How well do first-principles methods describe CuCo2O4 (Fd-3m)?

Lattice constant a. Calculations give 8.124 Å with GGA-PBE, 8.006 Å with GGA-PBEsol and 8.029 Å with r²SCAN. Experiment gives 8.04 Å (spinel), 8.054 Å (spinel) and 8.055 Å (cubic).

Band gap. Calculations give 0.00 eV with GGA-PBEsol, 0.00 eV with GGA-PBE, 0.00 eV with DFT-LDA and 0.00 eV with PBE+U. Experiment gives 1.38 eV (optical gap, spinel, powder, direct transition, 32 nm crystallites, diffuse reflectance).